Computed values

| Formula | Symmetry | Case | Theory | Remark | Result |
|---|---|---|---|---|---|
| gas-phase reaction SiMe3Cl + H2O → SiMe3(OH) + HCl | - | - | transition-state theory on CCSD(T)//PBE0-D3(BJ) | not checked against measurements; the barrier from the reactants' complex may be much higher | log10 of the rate per molecule in s⁻¹ at a co-reactant partial pressure of 100 Pa and 200 °C -9.7; log10 of the rate per molecule in s⁻¹ at a co-reactant partial pressure of 100 Pa and 300 °C -7.5; log10 of the rate per molecule in s⁻¹ at a co-reactant partial pressure of 100 Pa and 400 °C -6.0 |
| HfO2 | Pca21 | vacancy of Hf next to interstitial H, in its lowest form at each charge | HSE | not checked against measurements | lowest principal elastic dipole moment at charge -3 and E_F = E_v (positive sign: defect expands the lattice) 4.5 eV; intermediate principal value of the force dipole tensor (elastic dipole, positive for dilation of the crystal) in the -3 charge state, E_F at the valence band top 12.8 eV; largest principal value of the elastic dipole tensor in charge state -3 with the Fermi level at the VBM (positive for lattice expansion) 14.8 eV |
| wurtzite Al0.75Sc0.25N with Ti on 12.5% of the cation sites and compensating vacancies on 4.17% of the cation sites | - | stress-free, one quasi-random Al28Sc12Ti6N48 cell | LDA | - | open-circuit longitudinal sound velocity along the c axis 7.81 km s⁻¹ |
| surface reaction AlH3F* → AlH3* + F* on the Al-terminated γ-TiAl(110) surface | - | - | r²SCAN+rVV10//rev-vdW-DF2 | this method puts whole depositions too far uphill; a bond is so stretched that an adsorbate may be little more than its pieces; the slab's lower magnetic state isn't used | reaction energy for separately adsorbed reactants and products 0.82 eV |